DFT results

We ran r²SCAN+rVV10 on the rubidium potassium thallium chloride RbK2Tl2Cl5 in Immm and found that its closest K–Cl contact distance is 3.11 angstrom, its closest Rb–Cl contact distance is 3.17 angstrom and its closest Tl–Cl contact distance is 3.17 angstrom. When Mo15Se19 in P63/m is calculated with r²SCAN, the closest Mo–Se contact distance is 2.53 angstrom. When the cesium nickel chloride Cs2NiCl6 in Fm-3m is calculated with r²SCAN+U+rVV10, the closest Ni–Cl contact distance is 2.24 angstrom and the closest Cs–Cl contact distance is 3.56 angstrom. When Ca4Zn intermetallic in I4/mmm is calculated with r²SCAN, the closest Ca–Zn contact distance is 3.19 angstrom and the first-neighbor distance r(Ca–Ca) is 3.50 angstrom.